Simulation summary

Within RPBE//rev-vdW-DF2, cyclic CCH(O)CHCHCH adsorbed on the Ru(10-15) surface (remark: the same calculation in rev-vdW-DF2 missed its lab check) is found to have an energy of formation from H2O(g), CH4(g) and H2(g) of 7.01 eV.
SiOH adspecies on the Si termination of tetragonal WSi2(112) was studied in RPBE//rev-vdW-DF2 (remark: the same calculation in rev-vdW-DF2 missed its lab check), where its energy of formation from H2O(g), SiH4(g) and H2(g) equals -0.46 eV.
Within optB88-vdW//rev-vdW-DF2, Ir(CH3C(O)CC(CH3)O)(acac)2 adsorbed on Ir(111) precovered with 15.5 Si per nm² (1.61 nm² cell, acac: acetylacetonate) (remark: the same calculation in rev-vdW-DF2 missed its lab check on clean surfaces; an adsorbed state may be short-lived) is found to have an energy of formation from Ir(s), CH4(g), H2O(g) and H2(g) of 14.20 eV.
the F_O defect in amorphous InGaZnO4 with a low mass density of 4.75 g cm⁻³ (O position with first-shell Ga at 1.83, 1.85 Å and Zn at 1.90 Å in the undefected host, EF at the CB minimum, (1/2)F2 and (1/2)O2 as energy references) was studied in DD-PBE0 (remark: a learned potential made the glass; not checked against measurements; one site in one model), where its formation energy in charge state +1 equals 0.09 eV and its formation energy in charge state -1 equals -0.28 eV.
Within HISS, O interstitial near the amorphous Al2O3/amorphous InGa3Zn2O8 interface (2.9 Å into the amorphous Al2O3 from interface 2, bonded to 4 Al at charge +2, bonded to 3 Al at charge -2, Fermi level at the VBM of amorphous InGa3Zn2O8, against O2 molecules) (remark: one site in one model; the defect moves or rebonds away from this site; not checked against measurements) is found to have a defect formation energy in charge state +2 of -1.65 eV.
Within r2SCAN+rVV10//rev-vdW-DF2, SiCl2CH2CHCH2 on Ni-terminated δ-Ni2Si(100), axes b < a < c (remark: the same calculation in rev-vdW-DF2 missed its lab check) is found to have a formation energy w.r.t. CH4(g) + SiH4(g) + HCl(g) + H2(g) of -1.26 eV.
Within rev-vdW-DF2, the SiH–NiSi(010) adsorption system (nickel/silicon surface termination, Miller indices in the b < a < c setting) (remark: this method missed its lab check) is found to have a formation energy referenced to gas-phase SiH4 and H2 of -0.85 eV.
Within rev-vdW-DF2, SiCl2I on Si-terminated C54-TiSi2(111) (remark: this method missed its lab check) is found to have a formation energy w.r.t. HCl(g) + SiH4(g) + HI(g) + H2(g) of -3.33 eV.
interstitial Cl in amorphous In-Ga-Zn oxide (In:Ga:Zn = 1:2:1) (mean over sites, Fermi level at the conduction band minimum, against ½Cl2) was studied in DD-PBE0 (remark: a learned potential made the glass; not checked against measurements), where its formation energy in charge state -1 equals -1.41 eV.
F_O in amorphous In-Ga-Zn-O (In:Ga:Zn = 1:3:6) (Fermi level at the conduction band edge, reference states ½F2 and ½O2, oxygen site with original nearest neighbors Ga (1.84 Å) and Zn (1.99, 2.01, 2.07 Å)) was studied in HSE06 hybrid DFT (remark: a learned potential made the glass; not checked against measurements; one site in one model), where its formation energy in charge state +1 equals -0.59 eV and its formation energy in charge state -1 equals 0.49 eV.
Within optB88-vdW//rev-vdW-DF2, surface-bound CN on silicon-terminated NbSi2(10-12) (remark: the same calculation in rev-vdW-DF2 missed its lab check) is found to have an energy of formation from CH4(g), NH3(g) and H2(g) of 1.79 eV.
Within HISS, one added water molecule (whole or as two hydroxyls) in amorphous In-Ga oxide (In:Ga = 2:1) (at a site beside a void where it rests at charge 0 as two hydroxyls, with O bonded to In at 2.16 Å, In at 2.20 Å, In at 2.46 Å, and O bonded to Ga at 2.07 Å, Ga at 2.09 Å, In at 2.38 Å, Fermi level at the conduction band minimum, against water vapour) (remark: a learned potential made the glass; not checked against measurements, and a related check on crystals missed; without dispersion; one site in one model) is found to have a formation energy in charge state 0 of -1.51 eV.
adsorbed RhH(PF3)2 on the Si-terminated (011) surface of MnP-type RhSi (axis convention b < a < c) was studied in RPBE//rev-vdW-DF2 (remark: the same calculation in rev-vdW-DF2 missed its lab check), where its energy of formation from Rh(s), HF(g), PH3(g) and H2(g) equals -4.26 eV.
Within HSE06 (relaxed in HSE06), an interstitial O2 molecule in amorphous Ga-Zn oxide (Ga:Zn = 1:1) (at a site beside a void where it rests at charge 0 as a triplet O2 molecule, with O bonded to no metal, and O bonded to no metal, Fermi level at the conduction band minimum, against O2 gas) (remark: a learned potential made the glass; not checked against measurements, and a related check on crystals missed; without dispersion; one site in one model) is found to have a formation energy in charge state 0 of 0.80 eV, a formation energy in charge state -1 of -0.28 eV and a formation energy in charge state -2 of -1.18 eV.
Within r2SCAN+rVV10//rev-vdW-DF2, cyclic C(CH3)CH2CHCHCHCH adsorbed on the Mo(110) surface (remark: the same calculation in rev-vdW-DF2 missed its lab check) is found to have a formation energy referenced to gas-phase CH4 and H2 of 5.15 eV.
the BOC(CH3)(CHC(CH3)(O)) adsorbate on Rh(211) was studied in RPBE//rev-vdW-DF2 (remark: the same calculation in rev-vdW-DF2 missed its lab check), where its formation energy w.r.t. BH3(g) + H2O(g) + CH4(g) + H2(g) equals 3.98 eV.
Within RPBE//rev-vdW-DF2, SiH3SiHSiH3 adsorbed on Ru/Si-terminated CsCl-type RuSi(110) precovered with 1.2 dmbd per nm² (1.7 nm² cell, dmbd: 2,3-dimethylbutadiene) (remark: the same calculation in rev-vdW-DF2 missed its lab check on clean surfaces; a bond is so stretched that an adsorbate may be little more than its pieces; an adsorbed state may be short-lived) is found to have a formation energy referenced to gas-phase SiH4 and H2 of -1.10 eV.
C2 on (010)-oriented ScSi with a mixed Sc/Si terminating layer (crystal axes chosen so that c < a < b) was studied in optB88-vdW//rev-vdW-DF2 (remark: the same calculation in rev-vdW-DF2 missed its lab check), where its formation energy referenced to gas-phase CH4 and H2 equals 3.09 eV.
CH2 adsorbed on the Pt(111) surface was studied in RPBE//rev-vdW-DF2 (remark: the same calculation in rev-vdW-DF2 missed its lab check), where its formation energy referenced to gas-phase CH4 and H2 equals 1.20 eV.
an interstitial O2 molecule in amorphous In-Ga-Zn oxide (In:Ga:Zn = 2:1:2) (at a site beside a void where it rests at charge 0 as a triplet O2 molecule, with O bonded to no metal, and O bonded to Zn at 2.44 Å, Fermi level at the conduction band minimum, against O2 gas) was studied in HISS (remark: a learned potential made the glass; not checked against measurements, and a related check on crystals missed; without dispersion; one site in one model; includes a lasting rearrangement of the glass), where its formation energy in charge state -1 equals -0.12 eV and its formation energy in charge state -2 equals -0.79 eV.
surface-bound Ta(C2H5)Br4 on aluminum-terminated Al3Ta(110) was studied in rev-vdW-DF2 (remark: this method missed its lab check), where its energy of formation from Ta(s), HBr(g), CH4(g) and H2(g) equals -3.71 eV.
interstitial F in a non-crystalline In-Ga-Zn mixed oxide (In:Ga:Zn = 5:1:3 by moles of metal) (site of a twofold-coordinated fluoride anion at charge -1, F–In and F–Zn distances of 2.12 and 2.12 Å respectively, Fermi energy at the conduction band edge, with respect to ½F2) was studied in HSE06 (relaxed in HSE06) (remark: a learned potential made the glass; not checked against measurements; one site in one model), where its formation energy in charge state -1 equals -3.45 eV.
Within rev-vdW-DF2, SiHI2 adsorbed on Si-terminated TaSi2(10-12) (remark: this method missed its lab check; some starts fell apart, so it may be short-lived) is found to have an energy of formation from HI(g), SiH4(g) and H2(g) of -2.60 eV.
Within HSE06 (relaxed in HSE06), F_O in amorphous In-Ga-Zn-O (In:Ga:Zn = 3:1:1) (threefold O site in the pristine host with Zn at 1.92 Å and In at 2.06 and 2.08 Å, EF = EC, ½F2 and ½O2 as references) (remark: a learned potential made the glass; not checked against measurements; one site in one model; the ion has left its site, so it's more like an interstitial near a neutral vacancy) is found to have a formation energy in charge state -1 of -0.29 eV.